First-principles data

| Compound | Symmetry | System | Theory | Remark | Result |
|---|---|---|---|---|---|
| HfZrO4 | Pc | Al on Zr's site next to Sc on Hf's site, polar orthorhombic phase, Hf and Zr in alternate (001) planes, charge -1, spin 1/2, about C1 symmetry, nucleus: O with 1 Al at 1.98 Å, 1 Zr at 2.04 Å and 1 Hf at 2.13 Å, 2.5 Å from the atom with the most spin | PBEsol on HSE06 geometries | this charge is never the stable one | a_iso(¹⁷O) -12.7 MHz; electron–nuclear dipolar coupling constant T for ¹⁷O (A∥ = A_iso + 2T) -20.7 MHz; ¹⁷O quadrupole coupling constant -1.49 MHz; ∫(ρ↑ − ρ↓) dV over the atom's Voronoi cell 0.132 electrons |
| theta-Al2O3 | - | nearest-neighbor V(O)–Hf(Al) pair, charge 0, spin 1/2, on the Al site with 6 O at a mean 1.93 Å and the O site with 3 Al at a mean 1.79 Å, about Cs symmetry, nucleus: O with 2 Al at 1.75 to 1.89 Å and 1 Hf at 2.07 Å, 2.07 Å from the atom with the most spin, mean of 2 alike | DFT-HSE06 | - | a_iso(¹⁷O) -2.14 MHz; electron–nuclear dipolar coupling constant T for ¹⁷O (A∥ = A_iso + 2T) -4.90 MHz; ∫(ρ↑ − ρ↓) dV over the atom's Voronoi cell 0.042 electrons; net p-electron spin within the atom's projector augmented-wave sphere 0.018 electrons |
| hexagonal GeO2 | - | nearest-neighbor Hf(Ge)–F(O) pair, charge 0, spin 1/2, about C1 symmetry, nucleus: O with 2 Ge at 1.74 to 1.77 Å, 1.77 Å from the atom with the most spin, the lower in isotropic coupling's size of 2 such | r²SCAN on HSE06 geometries | this charge is never the stable one; in a test radical the isotropic part was over 25% off the all-electron value | a_iso(¹⁷O) -65.0 MHz; electron–nuclear dipolar coupling constant T for ¹⁷O (A∥ = A_iso + 2T) -10.9 MHz |
| β-Ga2O3 | - | nearest-neighbor Si(Ga)–Fe(Ga) pair, charge +1, spin 5/2, on the Ga site with 4 O at a mean 1.84 Å and the Ga site with 6 O at a mean 2.00 Å, about Cs symmetry, nucleus: O with 3 Ga at 1.87 to 2.09 Å and 1 Fe at 2.12 Å, 2.12 Å from the atom with the most spin, mean of 2 alike | r²SCAN on HSE06 geometries | in a test radical the isotropic part was over 25% off the all-electron value | a_iso(¹⁷O) -10.9 MHz; electron–nuclear dipolar coupling constant T for ¹⁷O (A∥ = A_iso + 2T) -2.65 MHz |
| monoclinic HfO2 | P21/c, monoclinic | nearest-neighbor Sr(Hf)–C(O) pair, charge -1, spin 1/2, on the O site with 3 Hf at a mean 2.08 Å, about C1 symmetry, nucleus: O with 3 Hf at 2.04 to 2.15 Å, 2.71 Å from the atom with the most spin | DFT-HSE06 | - | a_iso(¹⁷O) -10.4 MHz; electron–nuclear dipolar coupling constant T for ¹⁷O (A∥ = A_iso + 2T) -4.33 MHz; ∫(ρ↑ − ρ↓) dV over the atom's Voronoi cell 0.034 electrons; s-orbital spin population in the atom's PAW sphere 0.001 electrons; net p-electron spin within the atom's projector augmented-wave sphere 0.020 electrons |
| monoclinic ZrO2 | P21/c, monoclinic | point defect Mn(Zr), charge 0, spin 3/2, about C1 symmetry, nucleus: O with 1 Mn at 1.84 Å and 2 Zr at 2.10 to 2.18 Å, 1.84 Å from the atom with the most spin | PBEsol on HSE06 geometries | - | a_iso(¹⁷O) 0.32 MHz; electron–nuclear dipolar coupling constant T for ¹⁷O (A∥ = A_iso + 2T) 4.08 MHz; ¹⁷O quadrupole coupling constant -3.88 MHz; ∫(ρ↑ − ρ↓) dV over the atom's Voronoi cell 0.071 electrons |
| HfSiO4 | I41/amd, tetragonal | nearest-neighbor Si(Hf)–N(O) pair, charge 0, spin 1/2, about Cs symmetry, nucleus: O with 2 Si at 1.66 to 1.80 Å and 1 Hf at 2.48 Å, 2.64 Å from the atom with the most spin, mean of 2 alike | r²SCAN on HSE06 geometries | in a test radical the isotropic part was over 25% off the all-electron value | a_iso(¹⁷O) -8.22 MHz; electron–nuclear dipolar coupling constant T for ¹⁷O (A∥ = A_iso + 2T) -3.83 MHz |
| rutile TiO2 | P42/mnm, tetragonal | point defect Os(Ti), charge +3, spin 1/2, about D2h symmetry, nucleus: O with 3 Ti at 1.93 to 2.00 Å, 3.5 Å from the atom with the most spin, mean of 4 alike | PBEsol on HSE06 geometries | - | a_iso(¹⁷O) -0.04 MHz; electron–nuclear dipolar coupling constant T for ¹⁷O (A∥ = A_iso + 2T) -0.91 MHz; ∫(ρ↑ − ρ↓) dV over the atom's Voronoi cell 0.004 electrons |
| low quartz (SiO2) | - | nearest-neighbor Na(i)–N(O) pair, charge -1, spin 1/2, about C1 symmetry, nucleus: O with 2 Si at 1.59 to 1.66 Å, 1.66 Å from the atom with the most spin | DFT-HSE06 | this charge is never the stable one | a_iso(¹⁷O) -15.9 MHz; electron–nuclear dipolar coupling constant T for ¹⁷O (A∥ = A_iso + 2T) -1.94 MHz; ¹⁷O quadrupole coupling constant -5.37 MHz; η 0.45; ∫(ρ↑ − ρ↓) dV over the atom's Voronoi cell 0.014 electrons; s-orbital spin population in the atom's PAW sphere 0.002 electrons |
| cubic Y2O3 | - | point defect Cu(Y), charge +2, spin 1, on the Y site with 6 O at a mean 2.28 Å, about C1 symmetry, nucleus: O with 1 Cu at 1.90 Å and 3 Y at 2.30 to 2.51 Å, 2.94 Å from the atom with the most spin | r²SCAN on HSE06 geometries | a lower, rearranged state exists; in a test radical the isotropic part was over 25% off the all-electron value | a_iso(¹⁷O) -4.30 MHz; electron–nuclear dipolar coupling constant T for ¹⁷O (A∥ = A_iso + 2T) -4.43 MHz |
| 4H-SiC | - | nearest-neighbor O(C)–Ge(Si) pair, 4H polytype, charge +1, spin 1/2, on the hexagonal site of C and the quasi-cubic site of Si, about Cs symmetry, nucleus: O with 3 Si at 1.83 to 1.85 Å, part of the defect, 2.56 Å from the atom with the most spin | DD-PBE0 on HSE06 geometries | - | a_iso(¹⁷O) -190 MHz; electron–nuclear dipolar coupling constant T for ¹⁷O (A∥ = A_iso + 2T) -11.7 MHz; ¹⁷O quadrupole coupling constant 6.21 MHz; ∫(ρ↑ − ρ↓) dV over the atom's Voronoi cell 0.119 electrons |
| wurtzite ZnO | P63mc | Cu on Zn's site next to interstitial Li, charge +1, spin 1/2, about C1 symmetry, nucleus: O with 4 Zn at 1.96 to 1.98 Å, 4.79 Å from the atom with the most spin | DFT-HSE06 | - | a_iso(¹⁷O) -1.15 MHz; electron–nuclear dipolar coupling constant T for ¹⁷O (A∥ = A_iso + 2T) -0.56 MHz; ¹⁷O quadrupole coupling constant 0.16 MHz; η 0.38; ∫(ρ↑ − ρ↓) dV over the atom's Voronoi cell 0.003 electrons; net p-electron spin within the atom's projector augmented-wave sphere 0.002 electrons |
| MgO | - | nearest-neighbor V(O)–B(Mg) pair, charge 0, spin 1/2, about Cs symmetry, nucleus: O with 6 Mg at 2.05 to 2.12 Å, 4.18 Å from the atom with the most spin, mean of 2 alike | r²SCAN on HSE06 geometries | in a test radical the isotropic part was over 25% off the all-electron value | a_iso(¹⁷O) -24.1 MHz; electron–nuclear dipolar coupling constant T for ¹⁷O (A∥ = A_iso + 2T) -2.38 MHz |